crystal & system & method & remark & log10 of the rate constant in cm³ molecule⁻¹ s⁻¹ (100 °C, high-pressure limit) & log10 of the rate constant in cm³ molecule⁻¹ s⁻¹ (200 °C, high-pressure limit) & log10 of the rate constant in cm³ molecule⁻¹ s⁻¹ (300 °C, high-pressure limit) & log10 of the rate constant in cm³ molecule⁻¹ s⁻¹ (400 °C, high-pressure limit) \\
\hline
gas-phase protolysis PtH(MeCp)(CH3)2 + H2 → PtH2(MeCp)(CH3) + CH4 & - & transition-state theory with Eckart tunneling on PBE0-D3(BJ)//ωB97X-D3(BJ) & the same calculation in ωB97M-V missed its lab check on rates; part of the path wasn't followed, so the barrier may be higher & -35.4 & -30.4 & -27.2 & -24.9 \\
gas-phase reaction (EtCp)Rh(CO)₂ + N2H4 → Rh(NH2NH)(CO)2 + EtCpH & EtCpH: 1-ethylcyclopentadiene & transition-state theory with Eckart tunneling on PBE0-D3(BJ)//ωB97X-D3(BJ) & the same calculation in ωB97M-V missed its lab check on rates & -30.0 & -26.8 & -24.6 & -23.1 \\
the gas-phase abstraction Hf(N(CH3)2)3Cp + CH3 → Hf(CH3NCH2)(N(CH3)2)2Cp + CH4 & - & transition-state theory with Eckart tunneling on ωB97M-V//ωB97X-D3(BJ) & not checked against measurements & -17.8 & -16.9 & -16.3 & -15.9 \\
Ir(Me-amd)(CO)2 + O → Ir(CH3NC(CH3)NCH2)(CO)2 + OH in the gas phase & Me-amd: N,N'-dimethylacetamidinate & transition-state theory with Eckart tunneling on PBE0-D3(BJ)//ωB97X-D3(BJ) & not checked against measurements; in ωB97M-V at 300 °C it's limited by collisions, so only an upper bound; overstated, as the saddle lies below the reactants; the pair may be trapped as a complex & -9.2 & -9.2 & -9.2 & -9.2 \\
gas-phase abstraction Rh(EtCp)(CO)2 + H → Rh(cyclo[C(CH2CH2)CHCHCHCH])(CO)2 + H2 & - & transition-state theory with Eckart tunneling on r2SCAN-D4//ωB97X-D3(BJ) & not checked against measurements & -12.4 & -12.1 & -11.8 & -11.6 \\
abstraction reaction Ni(dmap)2 + CH3 -> Ni(CH3N(CH3)CH2CH(CH2)O)(dmap) + CH4 (gas phase) & dmap: 1-dimethylamino-2-propoxide & transition-state theory with Eckart tunneling on PBE0-D3(BJ)//ωB97X-D3(BJ) & not checked against measurements & -17.7 & -16.9 & -16.3 & -15.8 \\
gas-phase reaction Ga(CH3)3 + CH3SH → Ga(CH3S)(CH3)2 + CH4 & - & transition-state theory with Eckart tunneling on CCSD(T)//ωB97X-D3(BJ) & the same calculation in ωB97M-V missed its lab check on rates; its basis overbinds saddles with such heavy atoms, so the barrier is probably too low & -20.3 & -19.1 & -18.2 & -17.5 \\
gas-phase ligand-exchange reaction PtF6 + SiH2Cl2 → PtClF5 + SiH2ClF & - & transition-state theory with Eckart tunneling on r2SCAN-D4//ωB97X-D3(BJ) & not checked against measurements; in ωB97M-V at 300 °C it's limited by collisions, so only an upper bound; a lower saddle may exist; overstated, as the saddle lies below the reactants; strong spin-orbit coupling is left out & -13.9 & -13.8 & -13.7 & -13.7 \\
gas-phase protolysis TaCp(CO)4 + CH3OH → Ta(CH3O)(CO)4 + CpH & - & transition-state theory with Eckart tunneling on PW6B95-D3(BJ)//ωB97X-D3(BJ) & the same calculation in ωB97M-V missed its lab check on rates & -31.8 & -28.2 & -25.8 & -24.1 \\
abstraction reaction Ga(C2H5)3 + CH3 → Ga(CH3CH)(C2H5)2 + CH4 in the gas phase & - & transition-state theory with Eckart tunneling on r2SCAN-D4//ωB97X-D3(BJ) & - & -15.2 & -14.7 & -14.3 & -14.0 \\
gas-phase ligand exchange SiBr4 + Al(N(CH3)2)3 → SiBr3N(CH3)2 + Al(N(CH3)2)2Br & - & transition-state theory with Eckart tunneling on ωB97M-V//ωB97X-D3(BJ) & not checked against measurements & -17.3 & -17.0 & -16.7 & -16.6 \\
gas-phase reaction MoH2Cp2 + C6H5OH → MoH2(OC6H5)Cp + CpH & second reactant: a molecular model of a phenolic hydroxyl; surface modeled: an oxidised carbon mask, or a resist & transition-state theory with Eckart tunneling on PW6B95-D3(BJ)//ωB97X-D3(BJ) & not checked against measurements; part of the path wasn't followed, so the barrier may be higher & -38.9 & -34.0 & -30.8 & -28.5 \\